{"formula": "rhombohedral SrCdSbBr", "sg": "R3̄m", "xc": "HSE06", "calculated band gap [eV]": 0.99}